Calculated properties

## Zn2RhY3 [P4/mmm, tetragonal]
HSE results
volume: 22.0 Å3/atom